1. PtSe₂Br₂, neutral point defect Vac(Se) in a sheet, 20-atom cell: r2SCAN (remark: doubtful) ionization potential (IP) 6.38 eV
2. MnNiN2 in I-42d, Mg substituting for Ni, 1 in 8: r2SCAN substitutional energy -1.47 eV
3. Si₂GeC₃ in Cm: PBEsol calculated electronic band gap 1.94 eV
4. Sc4PdIn3 in P4/mmm: r2SCAN enthalpy of formation -0.65 eV atom⁻¹
5. CaV2Ga4 in I4/mmm: PET-OMAD-S (machine-learned potential) (remark: without LO-TO splitting) highest optical phonon frequency at Γ 265 cm-1
6. HfNbIn in I4mm: OFR2 (remark: doubtful: it includes the strain energy of another functional's geometry) enthalpy of formation -0.07 eV atom⁻¹
7. indium chloride (InCl₃) in C2/m: rev-vdW-DF2 compression modulus 16 GPa
8. lithium yttrium arsenide (Li₃YAs₂), (10-10)-cut slab, about 11 Å thick (on the ordered crystal's own axes), with In for the outermost Li: PBEsol calculated electronic band gap 0.00 eV
9. cesium iridium sulfide (CsIrS₂) in P6₃/mmc, point defect Sb(S), 1 in 16: LDA (remark: doubtful) total magnetic moment per cell 0.246 Bohr magnetons, maximum atom-resolved spin moment 0.033 Bohr magnetons
10. Na₂LaSbTe₄ in P2/m, neutral point defect La(Sb), 32-atom cell, from the pure elements: PBEsol+D3(BJ) (remark: doubtful: it includes the strain energy of another functional's geometry) formation energy -3.89 eV
11. SnGe₄Si in I-4m2: PET-OMat-S (machine-learned potential) elastic tensor component C44 45.18 GPa, Poisson's ratio (Voigt–Reuss–Hill average) 0.230, empirical Vickers hardness estimate 5.402 GPa, polycrystalline longitudinal sound velocity 4.606 km/s, aggregate shear-wave velocity V_S 2.727 km/s, Debye temperature from elastic wave velocities 306.9 K
12. SrCu2Al3 in Cmcm, neutral Cu-on-Al antisite (8-fold site), 24-atom cell: HISS N(E) within ~0.4 eV of E_F 0.258 states/eV per atom
13. cesium platinum telluride (Cs₂Pt₃Te₄) in Fmmm: PET-OMAD-S+D3(BJ) (machine-learned potential) (remark: doubtful: it relaxed to a cell whose proportions differ from the given one's by over 8%; without LO-TO splitting) highest optical phonon frequency at Γ 208 cm-1
14. HfZr₃SiN₂ in C2: r2SCAN mean atomic volume 16.3 Å3/atom
15. cesium lithium antimonide (Cs₂LiSb) in Cmcm: vdW-DF-C09 average electron effective mass 0.17 m_e
16. RuIr₄ intermetallic in I4/m, (100)-oriented surface, 15.1 Å film: PBEsol surface formation energy 3.76 J m⁻²
17. fcc Co, point defect W(Co), 1 in 27: MS0 (remark: doubtful) total magnetic moment per cell 41.49 Bohr magnetons
18. Pb₆Sn₄S₆TeSe₃ in Cm: r2SCAN (remark: doubtful: it includes the strain energy of another functional's geometry) enthalpy of formation -0.53 eV atom⁻¹
19. barium magnesium lead germanide (Ba₂Mg₂PbGe) in Imma: PET-OMAD-S (machine-learned potential) mean atomic volume 30.5 Å3/atom
20. Sc₄SbTeSe₂ in P2/m: LAK (remark: doubtful: it includes the strain energy of another functional's geometry) enthalpy of formation -1.29 eV atom⁻¹
21. CsAuSe₂S in C2/c: PBEsol aggregate shear-wave velocity V_S 1.006 km/s, Debye temperature from elastic wave velocities 108.4 K
22. nickel zinc germanide (Ni₄Zn₃Ge) in I4/mmm, (100)-oriented surface, 9.6 Å film: r2SCAN surface formation energy 1.55 J m⁻²
23. Zr₄CoGa intermetallic in P4/mcc, neutral point defect Vac(Co), 24-atom cell: PBEsol N(E) within ~0.4 eV of E_F 1.276 states/eV per atom
24. Mo₃S₅Te, point defect Se(S) (site 3 of 5) in a sheet, 1 in 15: PBEsol (remark: doubtful) ionization potential (IP) 5.33 eV
25. vanadium molybdenum oxide (V₂MoO₆) in P4₂/mnm, (001)-oriented surface, 8.2 Å film: HSE06 N(E) within ~0.2 eV of E_F 0.359 states/eV per atom
26. Au₂Cu₁₃ intermetallic in P-1, (001)-oriented surface, 11.0 Å film: PBEsol surface formation energy 1.72 J m⁻²
27. Zr₂SSe₃ in Pmn2₁, 2D slab, 4 layers: HSE06+D3 calculated electronic band gap 1.00 eV
28. Sc₂SeS in R3m: PBEsol elastic tensor component C13 68.17 GPa, elastic tensor component C33 189.9 GPa, elastic tensor component C44 76.92 GPa, Poisson's ratio (Voigt–Reuss–Hill average) 0.241, polycrystalline longitudinal sound velocity 6.372 km/s, aggregate shear-wave velocity V_S 3.723 km/s
29. yttrium antimonide (Y₂Sb) in I4/mmm: r2SCAN+D3(BJ)-ATM+SOC (remark: doubtful: it includes the strain energy of another functional's geometry) enthalpy of formation -0.98 eV atom⁻¹
30. YInIr2O7 in Imma: SevenNet-l3i5 (machine-learned potential) mean atomic volume 12.0 Å3/atom
31. CdHgZn2Se4 in Pm, Cu substituting for Hg, 1 in 4: r2SCAN+D3(BJ)-ATM (remark: doubtful: the moment doesn't fit the electron count, so bands are partly filled on this k-mesh) total magnetic moment per cell 0.851 Bohr magnetons, maximum atom-resolved spin moment 0.251 Bohr magnetons
32. vanadium oxide (VO), (11-20)-cut slab, about 9 Å thick, with S for the outermost O: rMS-RPBEl (remark: doubtful: the cells may be in different spin or electronic states, so their differences needn't come from the stated change) work function 4.02 eV